Simulation summary

TiFeCo4 (F-43m)
functional: GAM
remark: doubtful
density of states within about 0.4 eV of the Fermi level: 1.149 states/eV per atom
spin polarisation near the Fermi level: -63.03 %
largest spin moment on one atom: 2.924 μB

Zn3Au4Sc (No. 123), V_{Au}^0, cell size N_atoms = 32
functional: r2SCAN meta-GGA
density of states within about 0.4 eV of the Fermi level: 0.358 states/eV per atom

Mg4Pt2PdZn (C2/m)
functional: HSE06 hybrid DFT
density of states within about 0.4 eV of the Fermi level: 0.294 states/eV per atom

AuPtTi6 (No. 200), Ti_{Au}^0, cell size N_atoms = 32
functional: r²SCAN+rVV10
density of states within about 0.4 eV of the Fermi level: 1.206 states/eV per atom

AmRbCO5 (No. 194)
functional: r2SCAN meta-GGA
remark: doubtful
density of states within about 0.4 eV of the Fermi level: 0.333 states/eV per atom
spin polarisation near the Fermi level: 100 %

MgLaPd2 (R-3m)
functional: N12
density of states within about 0.4 eV of the Fermi level: 0.539 states/eV per atom

Ti5NaSe8 (No. 12)
functional: r2SCAN meta-GGA
density of states within about 0.4 eV of the Fermi level: 0.670 states/eV per atom

Ni2CoPt12 (No. 87)
functional: r2SCAN meta-GGA
density of states within about 0.4 eV of the Fermi level: 1.096 states/eV per atom
spin polarisation near the Fermi level: -30.23 %
largest spin moment on one atom: 2.263 μB
energy of mixing from Pt4Ni and Pt4Co in the I4/m structure: -3.409 meV/atom

PtScRa2O6 (No. 225), O_{i}^0, cell size N_atoms = 40
functional: DFT-LDA
density of states within about 0.4 eV of the Fermi level: 0.467 states/eV per atom

Ni4CaSb2 (No. 136), V_{Ca}^0, cell size N_atoms = 28
functional: SOGGA11
density of states within about 0.4 eV of the Fermi level: 0.883 states/eV per atom

NiRh2Ti (No. 123)
functional: DFT-LDA
density of states within about 0.4 eV of the Fermi level: 0.942 states/eV per atom

Mo3HfSe2Te6 (No. 156), As_{Te} (site 5 of 6), sublattice concentration 1/24
functional: r²SCAN+rVV10
density of states within about 0.4 eV of the Fermi level: 0.273 states/eV per atom

Mo5WTa (No. 107), Ta_{Mo}^0 (site 5 of 5), cell size N_atoms = 35
functional: DFT (PBEsol)
density of states within about 0.4 eV of the Fermi level: 0.493 states/eV per atom

BiPt9Hf2 (No. 123), V_{Pt}^0 (site 2 of 4), cell size N_atoms = 24
functional: DFT (PBEsol)
density of states within about 0.4 eV of the Fermi level: 0.443 states/eV per atom

Y2La16Mg9 (No. 8), distant dopant pair
functional: r²SCAN+SOC
density of states within about 0.4 eV of the Fermi level: 1.152 states/eV per atom

3C-metallic silver, Ge_{Ag}, sublattice concentration 1/27
functional: DFT (PBEsol)
remark: doubtful
density of states within about 0.4 eV of the Fermi level: 0.278 states/eV per atom

Pb2TiNbO6 (P4/mmm), Zr substituting for Ti, 1 in 4
functional: r2SCAN meta-GGA
density of states within about 0.4 eV of the Fermi level: 0.286 states/eV per atom

Au4GeP10 (R3m)
functional: TM
density of states within about 0.4 eV of the Fermi level: 0.139 states/eV per atom

Al8Mo3 (No. 12)
functional: r²SCAN+SOC
density of states within about 0.4 eV of the Fermi level: 0.169 states/eV per atom

Ga3Au4La2Si (No. 115)
functional: HSE06 hybrid DFT
density of states within about 0.4 eV of the Fermi level: 0.404 states/eV per atom

AlGaMn (No. 38), Mo_{Mn}, sublattice concentration 1/12
functional: r2SCAN meta-GGA
density of states within about 0.4 eV of the Fermi level: 0.419 states/eV per atom
spin polarisation near the Fermi level: -17.24 %
net spin moment of the cell: 22.05 μB
largest spin moment on one atom: 2.809 μB

ZnIrLa (No. 189)
functional: MS-B86bl
density of states within about 0.4 eV of the Fermi level: 0.490 states/eV per atom

PbScBa2O6 (No. 225), C_{i}^0, cell size N_atoms = 30
functional: DFT (PBEsol)
remark: doubtful: the average over energy may be far from the value at the Fermi level itself, and can even change the other way
density of states within about 0.4 eV of the Fermi level: 0.089 states/eV per atom

Y3Ca (No. 194), Hf_{Ca}, sublattice concentration 1/6
functional: r2SCAN meta-GGA
density of states within about 0.4 eV of the Fermi level: 1.646 states/eV per atom